Simulation summary

With r2SCAN+rVV10, we obtain for the reaction Ti-O + H2 → Ti-H + H-O of one molecule with one Ti-O bond in vitreous SrTiO₃ (at one 1.79 Å bond picked for a low transition state, with the attacked Ti bonded to 5 O, and the leaving O to 1 Ti and 3 Sr at angles of 108°, 119° and 131° to the bond, in the product) (remark: a learned potential made the glass; other bonds change too; reducing the cations instead may be far more favourable; the attacked bond doesn't fully break) a distance from the attacked Ti to the leaving O of 2.15 Å, a distance from the attacked Ti to the molecule's attacking H of 1.81 Å, a distance from the molecule's attacking H to the transferred H of 2.16 Å and a distance from the leaving O to the transferred H of 0.99 Å.